## InPb (R-3m, no. 166)
DFT (r2SCAN) results
bulk modulus: 42 GPa
shear modulus: 7 GPa
Young's modulus: 19 GPa